| formula | system | theory | remark | C 1s core-level binding energy shift ΔE$_{B}$ referenced to C coordinated by H and 2 O in the free HCOOH molecule [eV] | screening contribution to the C 1s CLS with respect to C bonded to H and 2 O in HCOOH(g) [eV] |
|---|---|---|---|---|---|
| bare rutile TiO2(110) | C atom (in CHO2; bonded to H and 2 O) of reacted HCOOH (split into CHO2 (on Ti) and H (on O)), coverage 0.87 per nm² | r2SCAN ΔSCF on r2SCAN+rVV10 geometries | not checked against measurements; other products may be lower; less sure, as electrons probably drifted into a level that the hole pulls down | -1.20 | -2.47 |